BiSc2AlN4 (Pmmm, orthorhombic); DFT-LDA (remark: doubtful: it includes the strain energy of another functional's geometry); ΔEf -1.2 eV/atom
LaHfN2 (R-3m); GGA-PBEsol; ΔEf -1.7 eV/atom
ordered In0.5Ga0.25Al0.25As (I-4, tetragonal); HSE06 hybrid DFT (remark: doubtful: it includes the strain energy of another functional's geometry); ΔEf -0.5 eV/atom
TiRu7 (Fm-3m, cubic); MACE-MPA-0 (machine-learned potential); ΔEf 0.0 eV/atom
ordered Sn0.25Ge0.75Te (Pm-3m, cubic); MACE-MPA-0 (machine-learned potential); ΔEf -0.1 eV/atom
ordered Rb2S0.5Se0.5 (P4/mmm, tetragonal); LAK; ΔEf -1.3 eV/atom
Li5HBr3F (Cm, monoclinic); HSE06 hybrid DFT; ΔEf -1.6 eV/atom
SrCa2P2 (P-3m1, trigonal); PET-OMAD-S+D3(BJ) (machine-learned potential); ΔEf -1.2 eV/atom
Tl2PtCl6 (Fm-3m, cubic); r²SCAN+SOC; ΔEf -1.0 eV/atom
Zr2RhNiCu2Al2 (P-4m2); r2SCAN meta-GGA; ΔEf -0.6 eV/atom
SrBe2P2 (I4/mmm, tetragonal); SCAN; ΔEf -0.8 eV/atom
ordered Sn3Te0.5Se1.5 (Amm2, orthorhombic); DFT-LDA (remark: doubtful: it includes the strain energy of another functional's geometry); ΔEf -0.1 eV/atom